Simulation summary

| Formula | Symmetry | System | Functional | Remark | Result |
|---|---|---|---|---|---|
| TiV3O6 | R3 | (0001) plane strained biaxially by +1% | DFT-PBE | - | magnetic moment 0.13 Bohr magnetons per atom |
| olivine-type BeAl2O4 | - | sheared by +2.25% between the [001] and [100] axes | SevenNet-0 (machine-learned potential) | - | ΔE vs. the undeformed cell 1.664 meV/atom; shear stress 2.833 GPa |
| Nb2Se3 | P21/m | - | DFT-PBE | - | E_form -0.88 eV per atom |
| ScCu2GaO4 | C2/m | on the lattice of ScCu2InO4 | DFT-PBEsol | doubtful | one-third of the trace of the high-frequency dielectric tensor 6.023; n_avg (long-wavelength limit, mean over directions) 2.454 |